DFT results

crystal & case & functional & remark & result \\
\hline
Mg at the coincidence interface of Ru(0001) with N-terminated TiN(111) & one solute atom per 1.01 nm², matched at 16:13 surface cells, rotated by 13.9°, TiN strained by 0.3% and 0.3% & DFT-r2SCAN & not checked against measurements; an idealized interface, with no sites tried inside the TiN & solute segregation energy to the free TiN fracture surface relative to a substitutional site in bulk Ru (negative if bound) -3.32 eV \\
(21$\bar{3}$1) twin boundary in hcp Ru with Nb solute & Γ = 1/0.93 atoms/nm² & DFT-r2SCAN & not checked against measurements; the host has moments that may be an artifact & FS segregation energy with the solute in its most stable site on either fracture surface, substitutional site in bulk Ru as zero (negative = bound) -0.76 eV \\
Zn segregated to the coincidence interface between Ru(0001) and N-terminated wurtzite AlN(000$\bar{1}$) & 0.76 nm² of interface per solute atom, surface cell ratio 4:3, relative rotation 30°, residual AlN strain 0.5% / 0.5% & DFT-r2SCAN & not checked against measurements; an idealized interface, with no sites tried inside the AlN; includes a transfer of charge that parted faces wouldn't have & solute segregation energy to the free AlN fracture surface relative to a substitutional site in bulk Ru (negative if bound) -2.41 eV \\